First-principles data

MgW (space group Cmmm), -1% biaxial strain in the (010) plane by PBEsol (remark: without LO-TO splitting) => highest zone-center phonon frequency 306 cm-1
ScGaO3 (space group R3c, no. 161), -3% uniaxial strain parallel to [0001] by PBEsol => lattice constant a 5.211 Å, lattice constant c 13.32 Å, density 5.172 g/cm³, mean distance to the nearest neighbour 1.958 Å, shortest distance from Ga to its first shell of neighbours 1.933 Å, longest distance from Ga to its first shell of neighbours 2.083 Å
ZrO2 (space group P42/nmc), -1% uniaxial strain along [110] by GLLB-SC => theoretical smallest direct gap 7.297 eV; vs measured: ZrO2 (tetragonal, P42/nmc): smallest direct gap = 5.87 eV (film, nanostructure, 5 nm layers in Al2O3 nanolaminate, Al2O3 absorption subtracted, optical transmission and reflection)
NiWO4 (space group P2/c), +1.5% uniaxial strain along [001] by PBEsol+U => mean electron effective mass 1.13 m_e